Calculated properties

Compound, Theory, Remark, Result
"single rhodium adatom at an A-type step, with its square microfacet, on Pd(111)", r²SCAN+rVV10, "this method missed its lab check on barriers; the adatom is metastable, as it's lower once it enters or rearranges the surface; the slab's magnetism may be an artefact", "Ea for hopping on the upper terrace 0.051 eV; diffusion barrier for hopping along the lower step edge 0.579 eV; downhill hopping barrier across the step, from the upper edge 0.638 eV; additional step-edge barrier for hopping down, taken as descent saddle energy minus terrace saddle energy 0.674 eV; interlayer diffusion barrier by the exchange (push-out) mechanism, from the upper step edge 0.083 eV; ESB for descent by exchange (descent transition state relative to terrace transition state) 0.119 eV"
single Ni adatom at a triangular-microfacet step edge (B step) on the (0001) face of Os, RPBE, the same calculation in r2SCAN+rVV10 missed its lab check on barriers, "Ea for hopping on the upper terrace 0.317 eV; diffusion barrier for hopping along the lower step edge 0.485 eV; downhill hopping barrier across the step, from the upper edge 0.393 eV; additional step-edge barrier for hopping down, taken as descent saddle energy minus terrace saddle energy 0.097 eV"
single Mo adatom at a triangular-microfacet step edge (B step) on the (0001) face of Co, r²SCAN+rVV10, this method missed its lab check on barriers, "Ea for hopping on the upper terrace 0.238 eV; diffusion barrier for hopping along the lower step edge 0.204 eV; downhill hopping barrier across the step, from the upper edge 0.547 eV; additional step-edge barrier for hopping down, taken as descent saddle energy minus terrace saddle energy 0.444 eV; interlayer diffusion barrier by the exchange (push-out) mechanism, from the upper step edge 0.097 eV; ESB for descent by exchange (descent transition state relative to terrace transition state) -0.006 eV"
Ni monomer at a close-packed step on Ir(100), RPBE, the same calculation in r2SCAN+rVV10 missed its lab check on barriers; functionals disagree on its spin, "Ea for hopping on the upper terrace 0.776 eV; diffusion barrier for hopping along the lower step edge 0.706 eV; downhill hopping barrier across the step, from the upper edge 0.975 eV; additional step-edge barrier for hopping down, taken as descent saddle energy minus terrace saddle energy 0.181 eV; interlayer diffusion barrier by the exchange (push-out) mechanism, from the upper step edge 1.558 eV; ESB for descent by exchange (descent transition state relative to terrace transition state) 0.764 eV"
a single Sb adatom at a B step (with a triangular microfacet) of Al(111), r²SCAN+rVV10, this method missed its lab check on barriers, "Ea for hopping on the upper terrace 0.197 eV; diffusion barrier for hopping along the lower step edge 0.526 eV; downhill hopping barrier across the step, from the upper edge 0.453 eV; additional step-edge barrier for hopping down, taken as descent saddle energy minus terrace saddle energy 0.080 eV"
a single Ir adatom at a close-packed step of Pt(100), PBEsol, "the same calculation in r2SCAN+rVV10 missed its lab check on barriers; the adatom is metastable, as it's lower once it enters or rearranges the surface; functionals disagree on its spin", "Ea for hopping on the upper terrace 1.442 eV; diffusion barrier for hopping along the lower step edge 1.013 eV; downhill hopping barrier across the step, from the upper edge 1.599 eV; additional step-edge barrier for hopping down, taken as descent saddle energy minus terrace saddle energy 0.102 eV; interlayer diffusion barrier by the exchange (push-out) mechanism, from the upper step edge 0.589 eV; ESB for descent by exchange (descent transition state relative to terrace transition state) -0.908 eV"
single Mo adatom at a triangular-microfacet step edge (B step) on the (111) face of Ag, r²SCAN+rVV10, "this method missed its lab check on barriers; the adatom is metastable, as it's lower once it enters or rearranges the surface", "Ea for hopping on the upper terrace 0.029 eV; diffusion barrier for hopping along the lower step edge 0.273 eV; downhill hopping barrier across the step, from the upper edge 0.431 eV; additional step-edge barrier for hopping down, taken as descent saddle energy minus terrace saddle energy 0.424 eV; interlayer diffusion barrier by the exchange (push-out) mechanism, from the upper step edge 0.119 eV; ESB for descent by exchange (descent transition state relative to terrace transition state) 0.112 eV"
"single silver adatom at an A-type step, with its square microfacet, on Rh(111)", PBEsol, the same calculation in r2SCAN+rVV10 missed its lab check on barriers, "Ea for hopping on the upper terrace 0.090 eV; diffusion barrier for hopping along the lower step edge 0.326 eV; downhill hopping barrier across the step, from the upper edge 0.386 eV; additional step-edge barrier for hopping down, taken as descent saddle energy minus terrace saddle energy 0.312 eV"
"single palladium adatom at an A-type step, with its square microfacet, on Ni(111)", RPBE, the same calculation in r2SCAN+rVV10 missed its lab check on barriers, "Ea for hopping on the upper terrace 0.070 eV; diffusion barrier for hopping along the lower step edge 0.336 eV; downhill hopping barrier across the step, from the upper edge 0.587 eV; additional step-edge barrier for hopping down, taken as descent saddle energy minus terrace saddle energy 0.478 eV; interlayer diffusion barrier by the exchange (push-out) mechanism, from the upper step edge 0.465 eV; ESB for descent by exchange (descent transition state relative to terrace transition state) 0.356 eV"
"single copper adatom at an A-type step, with its square microfacet, on Mg(0001)", PBEsol, "the same calculation in r2SCAN+rVV10 missed its lab check on barriers; the adatom is metastable, as it's lower once it enters or rearranges the surface", "Ea for hopping on the upper terrace 0.034 eV; diffusion barrier for hopping along the lower step edge 0.533 eV; downhill hopping barrier across the step, from the upper edge 0.292 eV; additional step-edge barrier for hopping down, taken as descent saddle energy minus terrace saddle energy 0.258 eV; interlayer diffusion barrier by the exchange (push-out) mechanism, from the upper step edge 0.030 eV; ESB for descent by exchange (descent transition state relative to terrace transition state) -0.004 eV"
"single tungsten adatom at an A-type step, with its square microfacet, on Hf(0001)", RPBE, "the same calculation in r2SCAN+rVV10 missed its lab check on barriers; the adatom is metastable, as it's lower once it enters or rearranges the surface; it may sink or react before it hops; the slab's magnetism may be an artefact", Ea for hopping on the upper terrace 0.213 eV; diffusion barrier for hopping along the lower step edge 1.004 eV
single Ir adatom at a triangular-microfacet step edge (B step) on the (0001) face of Zr, RPBE, the same calculation in r2SCAN+rVV10 missed its lab check on barriers; the program warned about an electronic state; the slab's magnetism may be an artefact, "Ea for hopping on the upper terrace 0.349 eV; diffusion barrier for hopping along the lower step edge 0.115 eV; downhill hopping barrier across the step, from the upper edge 1.792 eV; additional step-edge barrier for hopping down, taken as descent saddle energy minus terrace saddle energy 1.366 eV; interlayer diffusion barrier by the exchange (push-out) mechanism, from the upper step edge 0.407 eV; ESB for descent by exchange (descent transition state relative to terrace transition state) -0.018 eV"